Task: estimate the GGA-PBEsol result for intermetallic HfCuPd$_{3}$Zn in R3m (at the lattice parameters of HfMn$_{3}$CuZn) (remark: without LO-TO splitting).
Answer: highest Γ-point phonon frequency 545 cm⁻¹